{"compound": "amorphous 4:1:1 indium-gallium-zinc oxide", "system": "Zn atom (bonded to 4 O; 2.19 Å from the defect) at interstitial H (charge -1; as a hydroxyl; nearest metals Zn at 2.2 Å, In at 2.4 Å, In at 2.6 Å, Ga at 2.7 Å and Zn at 3.2 Å)", "method": "r2SCAN", "remark": "not checked against measurements; a learned potential made the glass; the structure isn't a minimum in HSE06; metals trap two of the electrons, and in HSE06 such forms are almost never as stable as charge +1; includes a lasting rearrangement of the glass; without the cell's charged background, about 0.2 eV higher per unit of positive charge; with the core hole its sign may differ", "initial-state Zn 1s core-level binding energy shift relative to the Zn average in the defect-free film [eV]": -0.08, "Zn 1s BE shift (initial state only, same atom, defective minus pristine) [eV]": 0.18}
{"compound": "nickel monoaluminide", "space_group": "Pm-3m, No. 221", "system": "freestanding 1.82-nm-thick (110)-oriented thin film, slab of 9 atomic layers, ordered F adlayer (8.6 atoms/nm²) on the top surface, 300 K, transport along [001]", "method": "r2SCAN", "remark": "not checked against measurements", "width-normalised ballistic conductance for a chemical potential shift of -0.2 eV [G₀/nm]": 19.3, "width-normalised ballistic conductance for a chemical potential shift of -0.1 eV [G₀/nm]": 20.6, "width-normalised ballistic conductance for a chemical potential shift of +0.1 eV [G₀/nm]": 20.7, "width-normalised ballistic conductance for a chemical potential shift of +0.2 eV [G₀/nm]": 20.0}
{"compound": "a-HfO2 with 6.7 F/nm²", "system": "ligand transfer F* + Zn(CH3)2 → CH3* + ZnF(CH3), which hands CH3 to a top Hf atom (originally bonded to 5 F and 1 O), 1.19 nm² supercell", "method": "ωB97M-V//r²SCAN+rVV10", "remark": "r2SCAN+rVV10 missed its lab check on barriers; a higher saddle may lie on the way; a lower path may exist; one patch of a glass that a learned potential made; the barrier may be largely the molecule's release from another site; the surface is metastable, as it has a lower form", "energy barrier from the adsorbed state [eV]": 1.20, "apparent activation barrier relative to the separated reactants [eV]": 0.24, "activation energy of the reverse reaction, measured from the adsorbed products [eV]": 0.24, "effective activation energy Ea,eff (largest uphill climb from any state to a later one, desorption included) [eV]": 2.12}
{"compound": "OH adsorbed on AlN(0001), with NH2 on three in four of the top Al atoms and NH3 on the rest", "system": "coverage 1.00 per nm², intact", "method": "r²SCAN+rVV10", "remark": "the slab has an unscreened polarization field", "surface deformation energy [eV]": 0.32, "deformation energy of the adsorbate [eV]": 0.00, "interaction energy between the deformed adsorbate and the deformed surface [eV]": -1.09, "nonlocal vdW term of the adsorption energy [eV]": -0.08, "ΔZPE of adsorption [eV]": 0.09, "highest-frequency harmonic mode of the adsorbate [cm⁻¹]": 3794}
{"compound": "surface reaction NH3_ads + I_ads → NH2_ads + HI_ads on Al-terminated Al3Ti(110)", "method": "rev-vdW-DF2", "remark": "this method missed its lab check; a lower minimum lies just before the saddle", "activation barrier with respect to the separately adsorbed reactants [eV]": 1.45}
{"compound": "reaction ZrF3(NH2)(g) + e⁻ → ZrF2(NH2)(g) + F⁻(g)", "method": "B2GP-PLYP-D3(BJ)//ωB97X-D3(BJ)", "remark": "not checked against measurements", "thermodynamic threshold (T = 0 K) [eV]": 3.31}
{"compound": "amorphous 4:2:3 indium-gallium-zinc oxide", "system": "In atom (bonded to 5 O at 2.11 to 2.19 Å), melt-quench model no. 5, without defects", "method": "r²SCAN with semicore states", "remark": "such values missed their lab check, which had only other elements; a learned potential made the glass", "¹¹⁵In C_Q [MHz]": 223}
{"compound": "the gas-phase dissociative electron attachment e⁻ + RuBr2(CO) → RuBr2⁻ + CO", "method": "B2GP-PLYP-D3(BJ)//ωB97X-D3(BJ)", "remark": "not checked against measurements", "thermodynamic threshold (T = 0 K) [eV]": -1.29}
{"compound": "GeSi3", "space_group": "P-4m2", "system": "Y on Si's site, an ordered alloy, on the 2g site with 2 Si + 2 Ge neighbours at a mean 2.38 Å", "method": "r²SCAN with HSE06 band edges", "remark": "a charge may not be stable; this method missed its lab check on levels", "zero-phonon line energy E_ZPL for capture of an electron by the defect with charge 0 [eV]": 0.54}
{"compound": "theta-aluminum(III) oxide", "system": "fluorine–nitrogen complex (F_O–N_O), energetically preferred configuration in each charge state", "method": "HSE06", "remark": "a charge isn't stable at this strain; not checked against measurements", "change in defect formation energy at +2% biaxial strain in the (001) plane for charge state -2, with the Fermi level at the VBM [meV]": -406}
{"compound": "amorphous TiO2 with 4.1×10¹⁴ OH/cm²", "system": "tricarbonyl(trimethylenemethane)ruthenium adsorbed on a full inhibitor layer of ethanol (bound by EtOH + OH* → C2H5O* + H2O; 4.1 per nm²), surface cell area 1.46 nm², p = 10 Pa", "method": "transition-state theory on r²SCAN+rVV10", "remark": "not checked against measurements; one patch of a glass that a learned potential made; with estimated vibrations", "log10(θ) at adsorption-desorption equilibrium for the intact molecule, 250 °C, reactions ignored": -7.7}
{"compound": "amorphous In-Ga-Zn oxide (In:Ga:Zn = 1:3:2)", "system": "O atom (bonded to 1 In, 1 Ga and 1 Zn at 1.85 to 2.10 Å), defect-free, quenched sample 1", "method": "r²SCAN with semicore states", "remark": "such values missed their lab check; a learned potential made the glass", "¹⁷O quadrupolar coupling constant C_Q [MHz]": 5.12}
{"compound": "low-density a-InGaZnO4 model with ρ = 5.24 g·cm⁻³", "system": "O atom (bonded to 1 In, 1 Ga and 1 Zn; 3.92 Å from the defect) at an O vacancy holding one H (charge +1; as H on metal; the missing O was bonded to 1 Ga and 2 Zn; nearest metals Ga at 1.6 Å, Zn at 2.0 Å, Zn at 2.1 Å, Zn at 3.4 Å and Ga at 3.6 Å)", "method": "r2SCAN", "remark": "not checked against measurements; a learned potential made the glass; without the cell's charged background, about 0.2 eV higher per unit of positive charge; with the core hole its sign may differ", "initial-state O 1s core-level binding energy shift relative to the O average in the defect-free film [eV]": -0.43, "O 1s BE shift (initial state only, same atom, defective minus pristine) [eV]": -0.27}
{"compound": "amorphous In-Ga mixed oxide with a molar In-to-Ga ratio of 3:1", "system": "O atom (of a hydroxyl; neighbours In at 2.13 Å (which has 6 O), Ga at 2.20 Å (5 O), In at 2.25 Å (5 O); H at 0.972 Å; 0.97 Å from the defect) at interstitial H (charge +1; as a hydroxyl; nearest metals In at 2.8 Å, Ga at 2.9 Å, In at 2.9 Å, In at 3.1 Å and In at 3.1 Å)", "method": "r2SCAN", "remark": "such values missed their lab check; a learned potential made the glass; includes a lasting rearrangement of the glass", "¹⁷O quadrupolar coupling constant C_Q [MHz]": -6.37, "EFG tensor asymmetry": 0.26}
{"compound": "initially clean Al(111) after adsorption of 4.8 S atoms per nm²", "system": "0.83 nm² supercell", "method": "RPBE//r²SCAN+rVV10", "remark": "r2SCAN+rVV10 missed its lab check on level shifts", "work function [eV]": 4.56, "work function change relative to the unmodified surface [eV]": 0.54}
{"compound": "SiI3CH3 adsorbed on Si-terminated tetragonal MoSi2(112)", "method": "optB88-vdW//rev-vdW-DF2", "remark": "the same calculation in rev-vdW-DF2 missed its lab check", "adsorption energy (negative values indicate binding) [eV]": -0.89, "formation energy with CH4(g), SiH4(g), HI(g) and H2(g) as reference species [eV]": -2.90}
{"compound": "W in place of one Co atom 2.1 Å below the Al/Co-terminated CoAl(110) surface", "method": "rev-vdW-DF2", "vertical position of W above the clean surface's outermost atoms [Å]": -1.68, "off-site relaxation distance of tungsten [Å]": 0.46, "W–Co nearest-neighbour distance [Å]": 2.36, "W–Al nearest-neighbour distance [Å]": 2.62, "partial charge on W from Bader analysis [e]": -1.01, "maximum displacement of the host atoms [Å]": 0.50}
{"compound": "reaction HCOOH* → CHOH* + O* on Rh(211) precovered with 1.7 hfac per nm²", "system": "1.78 nm² cell, hfac: hexafluoroacetylacetonate", "method": "rev-vdW-DF2", "remark": "the search may have missed a lower arrangement of the layer", "length of the breaking O-C bond in the transition state [Å]": 2.00, "TS imaginary mode frequency with a frozen slab (absolute value) [cm⁻¹]": 354, "Q_ads^TS (Bader, net) [e]": -0.46, "zero-point energy correction to the forward activation energy [eV]": -0.07}
{"compound": "cubic aluminum monophosphide", "system": "chromium-for-aluminum substitution (Cr_Al)", "method": "r²SCAN with HSE06 band edges", "remark": "less sure for a partly filled d or f shell; this method missed its lab check", "ε(0/+) − Ev [eV]": 0.85, "Ec − ε(0/+) [eV]": 1.43, "ε(-/0) − Ev [eV]": 1.66, "Ec − ε(-/0) [eV]": 0.62}
{"compound": "formation of [Au(C2H3N3)(OH)(H2O)2]²⁺ from [Au(H2O)4]³⁺ and C2H2N3⁻ in aqueous solution with release of H2O", "system": "ligand, in any protonation state: 1,2,4-triazole", "method": "ωB97M-V/C-PCM//B3LYP-D4 with no outer waters", "remark": "the same calculation in ωB97M-V/SMD missed its lab check", "common logarithm of the equilibrium binding constant at 25 °C": 64.5}
{"compound": "Si3≡Si• dangling bond near the Al2O3/Si(001) interface", "system": "0.9 Å into the Si from interface 1, the upper (001) face of Si against Al2O3, total charge 0, reaction: Si• + NH3 → Si-NH2 + H", "method": "HISS", "remark": "one path at one site in one model; the bonds that change differ from those named; the released atom ends up bonded, not free; not checked against measurements", "activation barrier in the forward direction [eV]": 2.02}
{"compound": "Ru (0001), bare", "system": "reaction Ru(EtCp)(NC4H4) → Ru(EtCp)* + NC4H4* (Ru(EtCp)(NC4H4) = (ethylcyclopentadienyl)(pyrrolyl)ruthenium) at a full inhibitor layer of aniline (bound by aniline → C6H6N* + ½ H2; 1.9 per nm²), less one molecule per cell,, surface cell area 1.57 nm², p = 10 Pa", "method": "transition-state theory on r²SCAN+rVV10", "remark": "not checked against measurements; with estimated vibrations", "Arrhenius parameter Ea for the rate constant from the adsorbed state at 250 °C [eV]": 0.82, "log10 of the pre-exponential factor for the reaction from the adsorbed state in s⁻¹ at 250 °C": 13.1, "log k (base 10, k in s⁻¹) for the surface reaction from the adsorbed state at 250 °C": 5.2, "log10(k_rev/s⁻¹) at 250 °C": 11.2, "log10 of the forward rate per site in s⁻¹ at 250 °C, ignoring the reverse reaction": 4.1}
{"compound": "disilicon dinitride oxide", "space_group": "Cmc2_1, No. 36", "system": "aluminum-for-silicon substitution (Al_Si), charge 0, spin 1/2, about C1 symmetry, nucleus: N with 2 Si at 1.68 to 1.70 Å and 1 Al at 1.81 Å, 2.89 Å from the atom with the most spin", "method": "r²SCAN on HSE06 geometries", "remark": "in a test radical the isotropic part was over 25% off the all-electron value", "¹⁴N isotropic hyperfine coupling constant [MHz]": 8.28, "b(¹⁴N) in A∥ = a + 2b [MHz]": 4.31}
{"compound": "H2O(ad) + O(ad) → 2 OH(ad) on NbSi2(10-12) (Si termination)", "method": "optB88-vdW//rev-vdW-DF2", "remark": "the same calculation in rev-vdW-DF2 missed its lab check; the surface itself rearranges", "activation barrier with respect to the separately adsorbed reactants [eV]": 0.20}